First-principles data

When S incorporated on the O sublattice paired with a vacant O site in B4 ZnO (charge +1, spin 1/2, about Cs symmetry, nucleus: Zn with 2 O at 1.93 Å and 1 S at 2.24 Å, with the most spin) is calculated with r²SCAN on HSE06 geometries (remark: this charge is never the stable one; the isotropic part lacks core polarization), the isotropic ⁶⁷Zn hyperfine coupling a is 96.3 MHz and the axial ⁶⁷Zn hyperfine coupling b (A∥ = a + 2b) is 8.02 MHz.